[r2SCAN] CsAg2Ca2F7 (I4/mmm): average Bader volume per Cs atom = 34.0 Å^3, average Bader volume per Ag atom = 19.6 Å^3, average Bader volume per Ca atom = 11.7 Å^3, average Bader volume per F atom = 15.9 Å^3